Formula, Space group, Case, Method, Result
InSbTe, Pnma, "temperature: 600, doping: 19", a constant relaxation time in r2SCAN with spin-orbit coupling, CRTA Seebeck coefficient α at 600 K for 10¹⁹ cm⁻³ electron doping -397 μV K⁻¹; CRTA Seebeck coefficient α at n_h = 10¹⁹ cm⁻³ and T = 600 K 409 μV K⁻¹
Se3S, P3121, "temperature: 600, bands: hse06, doping: 19", "Boltzmann transport at a constant relaxation time (r2SCAN's bands fitted to HSE06's, with spin-orbit coupling)", CRTA Seebeck coefficient α at 600 K for 10¹⁹ cm⁻³ electron doping -383 μV K⁻¹; conductivity effective mass m*_c for 10¹⁹ cm⁻³ n-type doping at 600 K 0.55 mₑ; N_v*K* for 10¹⁹ electrons/cm³ at T = 600 K 2.4; doping-optimized n-type power factor at 600 K for a 10 fs scattering time 26.1 μW/(cm K²); best-axis power factor S²σ at optimal electron doping at 600 K for a relaxation time of 10 fs 41.6 μW/(cm K²); n-type PF_best/PF_worst at 600 K and the optimal doping for the best axis 2.3
NbTe3I, C2/c, "temperature: 600, bands: hse06, doping: 19", "Boltzmann transport at a constant relaxation time (r2SCAN's bands fitted to HSE06's, with spin-orbit coupling)", CRTA Seebeck coefficient α at 600 K for 10¹⁹ cm⁻³ electron doping -452 μV K⁻¹; conductivity effective mass m*_c for 10¹⁹ cm⁻³ n-type doping at 600 K 1.36 mₑ; N_v*K* for 10¹⁹ electrons/cm³ at T = 600 K 1.4; doping-optimized n-type power factor at 600 K for a 10 fs scattering time 15.0 μW/(cm K²); best-axis power factor S²σ at optimal electron doping at 600 K for a relaxation time of 10 fs 34.9 μW/(cm K²); n-type PF_best/PF_worst at 600 K and the optimal doping for the best axis 6.9
TlCuHfSe3, Cmcm, "temperature: 600, bands: hse06, doping: 19", "Boltzmann transport at a constant relaxation time (r2SCAN's bands fitted to HSE06's, without spin-orbit coupling)", CRTA Seebeck coefficient α at 600 K for 10¹⁹ cm⁻³ electron doping -486 μV K⁻¹; conductivity effective mass m*_c for 10¹⁹ cm⁻³ n-type doping at 600 K 0.61 mₑ; N_v*K* for 10¹⁹ electrons/cm³ at T = 600 K 6.8; doping-optimized n-type power factor at 600 K for a 10 fs scattering time 52.5 μW/(cm K²); best-axis power factor S²σ at optimal electron doping at 600 K for a relaxation time of 10 fs 150.4 μW/(cm K²); n-type PF_best/PF_worst at 600 K and the optimal doping for the best axis 48.0
ZnSb2, P21/c, "temperature: 600, bands: hse06, doping: 19", "Boltzmann transport at a constant relaxation time (r2SCAN's bands fitted to HSE06's, with spin-orbit coupling)", CRTA Seebeck coefficient α at 600 K for 10¹⁹ cm⁻³ electron doping -354 μV K⁻¹; conductivity effective mass m*_c for 10¹⁹ cm⁻³ n-type doping at 600 K 0.34 mₑ; N_v*K* for 10¹⁹ electrons/cm³ at T = 600 K 3.5; doping-optimized n-type power factor at 600 K for a 10 fs scattering time 28.9 μW/(cm K²); best-axis power factor S²σ at optimal electron doping at 600 K for a relaxation time of 10 fs 76.2 μW/(cm K²); n-type PF_best/PF_worst at 600 K and the optimal doping for the best axis 16.5
AgAlSi2As4, I-4, "temperature: 600, bands: hse06, doping: 19", "Boltzmann transport at a constant relaxation time (r2SCAN's bands fitted to HSE06's, with spin-orbit coupling)", CRTA Seebeck coefficient α at 600 K for 10¹⁹ cm⁻³ electron doping -293 μV K⁻¹; conductivity effective mass m*_c for 10¹⁹ cm⁻³ n-type doping at 600 K 0.23 mₑ; N_v*K* for 10¹⁹ electrons/cm³ at T = 600 K 3.0; doping-optimized n-type power factor at 600 K for a 10 fs scattering time 51.3 μW/(cm K²); best-axis power factor S²σ at optimal electron doping at 600 K for a relaxation time of 10 fs 61.2 μW/(cm K²); n-type PF_best/PF_worst at 600 K and the optimal doping for the best axis 1.8
CdAlSbTe, R3m, "temperature: 600, bands: hse06, doping: 19", "Boltzmann transport at a constant relaxation time (r2SCAN's bands fitted to HSE06's, with spin-orbit coupling)", CRTA Seebeck coefficient α at 600 K for 10¹⁹ cm⁻³ electron doping -188 μV K⁻¹; conductivity effective mass m*_c for 10¹⁹ cm⁻³ n-type doping at 600 K 0.15 mₑ; N_v*K* for 10¹⁹ electrons/cm³ at T = 600 K 1.5; doping-optimized n-type power factor at 600 K for a 10 fs scattering time 39.4 μW/(cm K²); best-axis power factor S²σ at optimal electron doping at 600 K for a relaxation time of 10 fs 51.4 μW/(cm K²); n-type PF_best/PF_worst at 600 K and the optimal doping for the best axis 3.1
PdBr2, Pnnm, "temperature: 600, bands: hse06, doping: 19", "Boltzmann transport at a constant relaxation time (r2SCAN's bands fitted to HSE06's, with spin-orbit coupling)", CRTA Seebeck coefficient α at 600 K for 10¹⁹ cm⁻³ electron doping -619 μV K⁻¹; conductivity effective mass m*_c for 10¹⁹ cm⁻³ n-type doping at 600 K 1.49 mₑ; N_v*K* for 10¹⁹ electrons/cm³ at T = 600 K 8.4; doping-optimized n-type power factor at 600 K for a 10 fs scattering time 91.1 μW/(cm K²); best-axis power factor S²σ at optimal electron doping at 600 K for a relaxation time of 10 fs 265.2 μW/(cm K²); n-type PF_best/PF_worst at 600 K and the optimal doping for the best axis 73.2